Computed values

HSE06 predicts that Na on Si's site in 3C-SiC (F-43m) has a shortest Na–C separation, defect charge 0 of 2.20 Å, an off-center distance of the Na dopant, charge state 0 of 0.01 Å, a shortest Na–C separation, defect charge -1 of 2.18 Å, an off-center distance of the Na dopant, charge state -1 of 0.08 Å, a shortest Na–C separation, defect charge -2 of 2.18 Å and an off-center distance of the Na dopant, charge state -2 of 0.07 Å.